Simulation summary

orthorhombic ZrTiNi2Si2 in #38
functional: optPBE-vdW
average volume per atom: 15.1 A^3/atom